| formula | space group | functional | result |
|---|---|---|---|
| nitric acid monohydrate | Pna21 | r2SCAN+rVV10 | average phonon frequency of the N atoms 940 cm⁻¹; average phonon frequency of the H atoms 1628 cm⁻¹; average phonon frequency of the O atoms 480 cm⁻¹ |
| Mg3MoN4 | C2/m | r²SCAN | average phonon frequency of the Mg atoms 316 cm⁻¹; average phonon frequency of the Mo atoms 283 cm⁻¹; average phonon frequency of the N atoms 531 cm⁻¹ |
| YO | R-3m | r²SCAN | mean phonon frequency 267 cm⁻¹; Debye temperature ΘD based on the mean phonon frequency ⟨ω⟩ 513 K; widest phononic band gap 0 cm⁻¹; zero-point energy (ZPE) 49.7 meV per atom; heat capacity per unit mass at constant volume and 298 K 0.406 J/(g K) |
| MgZnSeS | P3m1 | r²SCAN | average phonon frequency of the Mg atoms 256 cm⁻¹; average phonon frequency of the Zn atoms 144 cm⁻¹; average phonon frequency of the Se atoms 152 cm⁻¹; average phonon frequency of the S atoms 248 cm⁻¹ |
| BiMg2FeO6 | R3 | r2SCAN+U | average phonon frequency of the Bi atoms 158 cm⁻¹; average phonon frequency of the Mg atoms 328 cm⁻¹; average phonon frequency of the Fe atoms 238 cm⁻¹; average phonon frequency of the O atoms 428 cm⁻¹ |
| magnesium oxide | P63mc | r²SCAN | average phonon frequency of the Mg atoms 363 cm⁻¹; average phonon frequency of the O atoms 452 cm⁻¹ |
| Li2PdP2O7 | Imma | r²SCAN | average phonon frequency of the Li atoms 379 cm⁻¹; average phonon frequency of the Pd atoms 190 cm⁻¹; average phonon frequency of the P atoms 629 cm⁻¹; average phonon frequency of the O atoms 535 cm⁻¹ |
| TbPt2Si2 | I4/mmm | r²SCAN | average phonon frequency of the Tb atoms 97 cm⁻¹; average phonon frequency of the Pt atoms 85 cm⁻¹; average phonon frequency of the Si atoms 313 cm⁻¹ |